Computed values

HISS predicts that monoclinic Mg2RuInGa2 [C2/m, No. 12] has a DOS within ~0.4 eV of EF of 0.306 states/eV per atom, a Voigt–Reuss–Hill shear modulus of 55.61 GPa, an E_VRH of 139.4 GPa, an ω_max(Γ) of the simulation cell of 300.6 cm^-1, an isotropic Poisson ratio (VRH) of 0.253 and a polycrystalline longitudinal sound velocity of 5.180 km s⁻¹. DFT (r2SCAN) predicts that tetragonal HgSnBi2 [I-42d, No. 122] has a DOS within ~0.4 eV of EF of 0.189 states/eV per atom.